Computed values

| Compound | Space group | Case | Method | Remark | Result |
|---|---|---|---|---|---|
| Co2 cluster adsorbed on the clean (-111) surface of monoclinic ZrO2 | - | lowest-lying isomer found, unreacted with the support | r²SCAN+rVV10 | this method missed its lab check | binding energy per atom relative to free atoms (positive = bound) 2.73 eV |
| wurtzite AlN | P63mc | interstitial Na, charge +1 | HSE06 (partly with r²SCAN force constants) + T-matrix | not checked against measurements; the defect's scattering is probably a little low; a charged defect's resonance can depend on the cell's size | lowest resonance frequency in phonon scattering from the phase shifts, including broad resonances 7.1 THz |
| hydroxyl-terminated wurtzite ZnO(0001) with bridging OH at a surface density of 5.6 nm⁻² | - | O atom (bonded to C, and to Zn of the surface; O-C 1.17 Å, O-surface Zn 2.27 Å) of intact adsorbed Mo(CO)6, at a coverage of 0.92/nm² | r²SCAN+rVV10 | the slab has an unscreened polarization field; a bond of the surface opens | z coordinate relative to the highest non-hydrogen atom of the slab without adsorbate 0.7 Å |
| ordered Hf0.5Zr0.5O2 | Pc | Sc-Sr pair (Sc_Hf–Sr_Hf), polar orthorhombic phase, Hf and Zr in alternate (001) planes, charge -1, atom: Sc with 8 O at 2.00 to 2.71 Å, part of the defect | HSE06 ΔSCF on r²SCAN geometries | such values missed their lab check, which had only other elements | Sc 2p BE shift referenced to the scandium-on-hafnium defect with charge -1 0.02 eV |